[r2SCAN+rVV10] freestanding Hf₀.₅Zr₀.₅O₂ membrane with (011) faces and 8 cation layers, derived from the polar oIII polymorph (Pca2_1), polar axis c, Hf and Zr in alternate planes, with 3 × (O replaced by NH) on each face per 37 Å² cell (remark: not checked against measurements; includes the effect of the field from its faces' net charge; it may have no barrier to the lower form; only metastable): excess stress per face along the cell's 5.25 Å edge (positive if tensile) = 0.57 N/m, excess stress per face perpendicular to the cell's 5.25 Å edge (positive if tensile) = 6.22 N/m, magnitude of the shear excess stress per face along the cell's 5.25 Å edge = 0.03 N/m